- trigonal YLaAl$_{2}$Si$_{2}$ (space group P-3m1, No. 164): PET-OMAD-S (machine-learned potential) lowest ω$_{opt}$(Γ) (< 0 if imaginary) 119.3 cm⁻¹
- AgPCO (space group P21/m): r2SCAN+D3(BJ) calculated density 3.627 g/cm³, mean nearest-neighbor separation 1.610 angstrom, lattice parameter a 4.333 angstrom, unit-cell edge length b 5.843 angstrom, lattice angle β of the conventional cell 99.62 degrees, mean first-shell distance at the P site 1.665 angstrom
- monoclinic Cs$_{3}$RbAu$_{2}$P$_{2}$ (space group Pm, No. 6): PBEsol polycrystalline transverse sound velocity 1.076 km/s, θ$_{D}$ from the mean sound velocity 112.6 K
- trigonal PtAl$_{5}$ (space group P-3m1, No. 164): PET-OMat-S (machine-learned potential) lowest ω$_{opt}$(Γ) (< 0 if imaginary) 57.12 cm⁻¹